Calculated properties

* the gas-phase reaction Rh(allyl)(cod) + NH3 → Rh(NH2)(cod) + propene, cod: 1,5-cyclooctadiene: transition-state theory on CCSD(T)//PBE0-D3(BJ) (remark: not checked against measurements; the saddle lies below the separated products; the barrier from the reactants' complex may be much higher) base-10 logarithm of the per-molecule reaction rate in s⁻¹ at 200 °C and p(co-reactant) = 100 Pa -7.0, base-10 logarithm of the per-molecule reaction rate in s⁻¹ at 300 °C and p(co-reactant) = 100 Pa -5.4, base-10 logarithm of the per-molecule reaction rate in s⁻¹ at 400 °C and p(co-reactant) = 100 Pa -4.3
* the gas-phase reaction Ge(OMe)4 + H2O → Ge(OH)(OMe)3 + MeOH: transition-state theory on r²SCAN-D4//PBE0-D3(BJ) (remark: not checked against measurements; the barrier from the reactants' complex may be much higher) base-10 logarithm of the per-molecule reaction rate in s⁻¹ at 200 °C and p(co-reactant) = 100 Pa -2.4, base-10 logarithm of the per-molecule reaction rate in s⁻¹ at 300 °C and p(co-reactant) = 100 Pa -1.6, base-10 logarithm of the per-molecule reaction rate in s⁻¹ at 400 °C and p(co-reactant) = 100 Pa -1.0
* gas-phase reaction AsCl3 + H2O → AsCl2(OH) + HCl: transition-state theory on PBE0-D3(BJ) (remark: not checked against measurements; the barrier from the reactants' complex may be much higher) base-10 logarithm of the per-molecule reaction rate in s⁻¹ at 200 °C and p(co-reactant) = 100 Pa -3.8, base-10 logarithm of the per-molecule reaction rate in s⁻¹ at 300 °C and p(co-reactant) = 100 Pa -2.6, base-10 logarithm of the per-molecule reaction rate in s⁻¹ at 400 °C and p(co-reactant) = 100 Pa -1.9
* gas-phase reaction MoOCl3 + NH3 → MoOCl2(NH2) + HCl: transition-state theory on ωB97M-V//PBE0-D3(BJ) (remark: not checked against measurements; the barrier from the reactants' complex may be much higher) base-10 logarithm of the per-molecule reaction rate in s⁻¹ at 200 °C and p(co-reactant) = 100 Pa -1.8, base-10 logarithm of the per-molecule reaction rate in s⁻¹ at 300 °C and p(co-reactant) = 100 Pa -1.0, base-10 logarithm of the per-molecule reaction rate in s⁻¹ at 400 °C and p(co-reactant) = 100 Pa -0.4
* gas-phase reaction RuBr3 + NH3 → RuBr2(NH2) + HBr: transition-state theory on PBE0-D3(BJ) (remark: not checked against measurements; the saddle lies below the separated products; a ground state's spin is unsure; the products need a change of spin; the barrier from the reactants' complex may be much higher) base-10 logarithm of the per-molecule reaction rate in s⁻¹ at 200 °C and p(co-reactant) = 100 Pa -3.0, base-10 logarithm of the per-molecule reaction rate in s⁻¹ at 300 °C and p(co-reactant) = 100 Pa -1.9, base-10 logarithm of the per-molecule reaction rate in s⁻¹ at 400 °C and p(co-reactant) = 100 Pa -1.1
* gas-phase reaction MoCp(allyl)(CO)2 + NH3 → MoCp(NH2)(CO)2 + propene: transition-state theory on PBE0-D3(BJ) (remark: not checked against measurements; the barrier from the reactants' complex may be much higher) base-10 logarithm of the per-molecule reaction rate in s⁻¹ at 200 °C and p(co-reactant) = 100 Pa -10.0, base-10 logarithm of the per-molecule reaction rate in s⁻¹ at 300 °C and p(co-reactant) = 100 Pa -7.8, base-10 logarithm of the per-molecule reaction rate in s⁻¹ at 400 °C and p(co-reactant) = 100 Pa -6.3
* gas-phase reaction P(OtBu)3 + NH3 → P(NH2)(OtBu)2 + tBuOH: transition-state theory on CCSD(T)//PBE0-D3(BJ) (remark: not checked against measurements; the barrier from the reactants' complex may be much higher) base-10 logarithm of the per-molecule reaction rate in s⁻¹ at 200 °C and p(co-reactant) = 100 Pa -15.9, base-10 logarithm of the per-molecule reaction rate in s⁻¹ at 300 °C and p(co-reactant) = 100 Pa -12.8, base-10 logarithm of the per-molecule reaction rate in s⁻¹ at 400 °C and p(co-reactant) = 100 Pa -10.6
* the gas-phase reaction P(OiPr)3 + NH3 → P(NH2)(OiPr)2 + iPrOH: transition-state theory on ωB97M(2)//PBE0-D3(BJ) (remark: not checked against measurements; the barrier from the reactants' complex may be much higher) base-10 logarithm of the per-molecule reaction rate in s⁻¹ at 200 °C and p(co-reactant) = 100 Pa -22.3, base-10 logarithm of the per-molecule reaction rate in s⁻¹ at 300 °C and p(co-reactant) = 100 Pa -18.1, base-10 logarithm of the per-molecule reaction rate in s⁻¹ at 400 °C and p(co-reactant) = 100 Pa -15.1